Calculated properties

[PBEsol] BaLaAgS3 (space group Cmcm): hole effective mass (harmonic mean over directions) = 0.574 m₀, GH = 14.40 GPa, E_Hill = 39.41 GPa, Hill-averaged Poisson ratio = 0.368, aggregate compressional wave velocity VP = 3.615 km/s